Calculations on ordered Mg₀.₅Hg₀.₅S (space group I4̄2d) with DD-r²SCANH yield a calculated largest energy gap near the Fermi level of 2.742 eV and a calculated energy gap between occupied and unoccupied states of 2.742 eV.

Calculations on the (110) surface of TaPt₂ (space group I4/mmm) (7.2 Å thick film) with hybrid DFT (HSE06) yield a density of electronic states g(E) within roughly 0.2 eV on either side of the Fermi level of 0.463 states/eV per atom.